Computed values

Q: What does LAK on r2SCAN geometries give for a Ga atom (bonded to 4 O; 3.49 Å from the defect) at an O vacancy (charge 0; the missing O was bonded to 2 Ga and 2 Zn; nearest metals Zn at 1.5 Å, Ga at 1.5 Å, Zn at 2.3 Å, Ga at 2.3 Å and Ga at 3.5 Å) in amorphous oxide with a metal composition of In:Ga:Zn = 1:3:2 (remark: such values missed their lab check; a learned potential made the glass)?
A: The ⁷¹Ga quadrupole coupling constant (C_Q) is -20.1 MHz.

Q: What does LAK on r2SCAN geometries give for a Ga atom (neighbours O at 1.82, 1.89 and 1.91 Å; H at 1.57 Å; nearest metal In at 2.96 Å; 1.57 Å from the defect) at an O vacancy holding one H (charge -1; as H on metal; the missing O was bonded to 2 In, 1 Ga and 1 Zn; nearest metals In at 2.1 Å, Zn at 2.1 Å, Ga at 2.3 Å, In at 2.9 Å and Ga at 3.4 Å) in amorphous oxide with a metal composition of In:Ga:Zn = 2:3:1 (remark: such values missed their lab check; a learned potential made the glass; it may ionize in a larger cell; metals trap two of the electrons, and in HSE06 such forms are almost never as stable as charge +1)?
A: The ⁷¹Ga quadrupole coupling constant (C_Q) is 23.3 MHz and the EFG tensor asymmetry is 0.62.